## orthorhombic VMg$_2$N$_3$ in Cmc2$_1$, orthorhombic
Boltzmann equation in r2SCAN results
proportion of κ$_L$ due to wave-like phonon tunnelling at 300 K (Boltzmann equation, r2SCAN): 0.99 %
max/min LTC anisotropy at 300 K (DFT-r2SCAN + BTE): 1.24
worst-direction phonon thermal conductivity k$_{ph}$ at 300 K (Boltzmann transport, r2SCAN): 30.34 W m-1 K-1
average frequency-normalised phonon linewidth at 300 K (Boltzmann transport, r2SCAN): 0.78 %
average κ$_L$ (r2SCAN, 300 K): 34.82 W m-1 K-1

## Ti5Al3C in P63/mcm
r2SCAN results
hyperbolic bandwidth: 0.00 eV
C*: 7
L*: 78
CIELAB red–green component: -3
b*: 7
minimum plasma energy over polarizations: 1.84 eV

## Co7Pt6 in R-3m
r2SCAN results
D$_{calc}$: 15.48 g/cc
energy above the lowest-energy combination of other phases: 40 meV atom⁻¹
atomization energy per atom: 5.26 eV per atom
Fermi-level density of states: 0.74 per eV per atom

## chalcopyrite SnMgAs$_2$ in I$\bar{4}$2d, tetragonal
HISS results
computed bandgap energy E$_g$ from HISS: 1.58 eV
computed E$_g$^dir − E$_g$ (HISS): 0.00 eV

## rhombohedral ordered ZnSe$_{0.25}$S$_{0.75}$ in R3m, rhombohedral
an optimally tuned hybrid with spin-orbit coupling results
computed energy gap: 3.28 eV

## tetragonal VPtO$_4$ in I4$_1$md, tetragonal
r2SCAN+U results
computed energy gap: 0.86 eV

## trigonal RhSr$_2$C$_2$ in P$\bar{3}$m1, trigonal
r2SCAN results
volume: 20.9 Å³ per atom

## rhombohedral ZnNiBa$_2$ in R3m, rhombohedral, gap: HSE06
an index that was given by hand results
remark: with an index that was given by hand
mask-induced best-focus difference between two pitches: 20.3 nm
film thickness required to reach an optical density of 3 at 193 nm: 149 nm
image contrast of the mask's dense lines: 97.3 %
film refractive index at 193 nm: 0.80
optical constant k of the film at 193 nm: 0.74

## ScSb3S6 in R-3
DD-r2SCANH with spin-orbit coupling results
computed energy gap: 2.36 eV

## SrIn2As2 in P63/mmc
r2SCAN+rVV10 results
shear modulus μ: 33 GPa
Young's modulus: 82 GPa

## spinel Al$_2$HgS$_4$
r2SCAN+rVV10 results
formation enthalpy: -0.99 eV per atom

## Ruddlesden–Popper Sn$_2$Sr$_3$O$_7$ in Cmc2$_1$, orthorhombic
G0W0 with spin-orbit coupling results
computed energy gap: 4.72 eV

## tetragonal Pd$_3$AgS$_4$ in P4$_2$/m, tetragonal
Boltzmann equation in r2SCAN+rVV10 results
remark: without scattering by electrons; metallic, and in good metals electrons carry most of the heat; the lattice part leaves out scattering by electrons, so may be too high
max/min LTC anisotropy at 300 K (DFT-r2SCAN + BTE): 1.06
worst-direction phonon thermal conductivity k$_{ph}$ at 300 K (Boltzmann transport, r2SCAN): 10.33 W m-1 K-1
average lattice thermal conductivity at 300 K (r2SCAN+rVV10): 10.74 W m-1 K-1

## PdSeO4 in C2/c
r2SCAN results
net magnetization: 0.00 μB per atom

## tetragonal ordered Cd$_{0.2}$Zn$_{0.8}$Te in I$\bar{4}$, tetragonal, temperature: 300
r2SCAN results
c-axis lattice thermal conductivity at 300 K from the Boltzmann transport equation with r2SCAN: 7.52 W m-1 K-1
r2SCAN gain in phonon thermal conductivity at 300 K with all elements monoisotopic: 2.17 %

## orthorhombic GaBiO$_3$ in Pcca, orthorhombic
r2SCAN results
compression modulus: 94 GPa

## orthorhombic Pt$_3$NiO$_6$ in Pbam, orthorhombic
Boltzmann equation in r2SCAN+U results
off-diagonal share of the phonon thermal conductivity at 300 K in an r2SCAN+U BTE calculation: 0.70 %
mean relative phonon linewidth at 300 K (BTE, r2SCAN+U): 0.81 %

## monoclinic In$_3$TlS$_5$ in C2/m, monoclinic
r2SCAN+rVV10 results
compression modulus: 44 GPa

## monoclinic BiSnPt$_2$Ba in P2$_1$/m, monoclinic
r2SCAN, for the best-conducting or the mean polarisation results
remark: above a zero of ε1 at 3.51 eV that is too damped to count
energy of the first plasmon for the polarisation of highest conductivity or averaged over polarisations: 11.56 eV

## Be2Sn2As3P in C2
HSE06 results
computed energy gap: 1.34 eV

## orthorhombic Cu$_{10}$MgSr in Pmmm, orthorhombic
r2SCAN results
volume: 14.6 Å³ per atom

## monoclinic CdMg$_2$S$_3$ in Cc, monoclinic, temperature: 300
HSE06 results
BTE-predicted c-direction phonon thermal conductivity κ$_{ph}$ at 300 K in HSE06: 9.27 W m-1 K-1

## hexagonal PdY$_2$Sb$_2$ in P6$_3$mc, hexagonal
r2SCAN+rVV10 results
volume: 25.2 Å³ per atom

## orthorhombic AlTi$_4$C$_2$ in Cmcm, orthorhombic
PBEsol results
shear modulus μ: 112 GPa
Young's modulus: 276 GPa